Computed values

Crystal  Space group  System  Method  Remark  Formation energy [eV atom⁻¹]
LaSc3As2P2  Cmmm, #65  superlattice, 1/1 stacking  BEEF-vdW  doubtful: it includes the strain energy of another functional's geometry  -1.39